Simulation summary

crystal  symmetry  system  functional  result
Pd$_{3}$Co$_{3}$Fe$_{2}$  P$\bar{4}$m2, tetragonal  -  DFT (PBEsol)  mean density of states in a window of roughly ±0.4 eV centred on E$_{F}$ 0.846 states/eV per atom; near-E$_{F}$ spin polarization -55.43 %; maximum local spin moment 3.047 Bohr magnetons
ordered Hf$_{0.5}$Zr$_{0.5}$Ge  R$\bar{3}$m, rhombohedral  neutral V$_{Hf}$, supercell size: 52 atoms  optB88-vdW  mean density of states in a window of roughly ±0.4 eV centred on E$_{F}$ 0.334 states/eV per atom